{"formula": "AsP7", "sg": "P1", "xc": "rVV10", "mean atomic volume [Å³/atom]": 21.0}
{"formula": "ordered In0.25Al0.75P", "sg": "R3m", "xc": "DD-r2SCANH", "calculated band gap E_g [eV]": 2.13}
{"formula": "Pb4MgSe2Te3", "sg": "R3m", "xc": "MACE-MPA-0 (machine-learned potential)", "remark": "without LO-TO splitting", "highest optical phonon frequency at Γ [cm-1]": 204}
{"formula": "BaMnSnSb", "sg": "Cmcm", "xc": "MACE-MPA-0 (machine-learned potential)", "lowest zone-centre optic mode frequency (negative when imaginary) [cm-1]": 38.01}